Calculated properties

Compound; Symmetry; Case; Method; Remark; Result
Mg2Sc2Au2AgZn; P-4m2, tetragonal; neutral Mg-site vacancy, 32-atom cell; r2SCAN meta-GGA; -; near-Fermi-level density of states (DOS, window half-width ≈ 0.4 eV) 0.528 states/eV per atom
MgZn2N2 (10-11); P-3m1, trigonal; 5.1 Å film; HSE06 hybrid DFT; -; computed band gap 1.15 eV
Hf3PdNiSi3; Amm2, orthorhombic; neutral Si antisite on the Pd site, 48-atom cell, from the pure elements; MACE-MPA-0 (machine-learned potential); -; ΔEf 1.12 eV
Ca2Ni3CuSi2 (11-20); P3m1, trigonal; 4.0 Å film; r2SCAN meta-GGA; -; computed band gap 0.00 eV
CaPdBN (1 0 0); P4/nmm, tetragonal; 5.6 Å film; DFT (PBEsol); -; work function φ 3.19 eV
karrooite (MgTi2O5); -; Ir-on-Ti substitution, 1 in 12; r2SCAN+rVV10; -; "net spin magnetization integrated over the cell 1 μB; largest single-site spin moment (m_max) 0.522 μB"
Fe4Co3; I4/mmm, tetragonal; -; optPBE-vdW; -; magnetic moment 2.26 μB/atom
Mg2Zn5O7; Imm2, orthorhombic; Hg-on-Zn substitution (site 1 of 3), 1 in 10; DFT (PBEsol); -; ΔE_sub 2.72 eV
antiperovskite MgCo3C; Pm-3m, cubic; Cu-on-Mg substitution, 7.14% Cu; r2SCAN meta-GGA; doubtful: the cells may be in different spin or electronic states, so their differences needn't come from the stated change; "near-Fermi-level density of states (DOS, window half-width ≈ 0.4 eV) 0.755 states/eV per atom; spin polarization around the Fermi energy -27.29 %; net spin magnetization integrated over the cell 45.32 μB; largest single-site spin moment (m_max) 1.396 μB"
CdGa6N2P5; C2, monoclinic; far pair; HSE06 hybrid DFT; -; "computed largest energy gap near the Fermi level 0.449 eV; computed E_gap (HOMO-LUMO) 0.000 eV"
Mg4Pd3; R-3, rhombohedral; neutral Mg-site vacancy (next to 2 Mg and 6 Pd), 28-atom cell, Pd-rich; r2SCAN+SOC; doubtful: it includes the strain energy of another functional's geometry; ΔEf -0.90 eV
MgCd3STe3 (11-20); R3m, rhombohedral; 4.5 Å film; PET-OMat-S (machine-learned potential); -; surface formation energy 0.18 J/m²
ScV3O6; R3; -; PET-OMat-S (machine-learned potential); -; "VRH shear modulus G 66.08 GPa; modulus of elasticity (Hill average) 177.6 GPa; Γ-point frequency of the computational cell's topmost phonon branch 633.1 1/cm; mixing energy relative to V2O3 and Sc2O3 in the R-3c structure 3.825 meV per atom; polycrystalline Poisson's ratio ν (Hill average) 0.344; polycrystalline longitudinal sound velocity 7.923 km/s"
Ti4AlN3 MAX phase; -; Ga-on-Al substitution, 25% Ga; HSEsol; -; computed E_gap (HOMO-LUMO) 0.000 eV
Ta2W; P-3m1, trigonal; -; optB88-vdW; -; computed band gap 0.00 eV
La3YSb4; Cmmm; neutral Sb vacancy (next to 4 La and 2 Y), 32-atom cell; N12; -; near-Fermi-level density of states (DOS, window half-width ≈ 0.4 eV) 0.409 states/eV per atom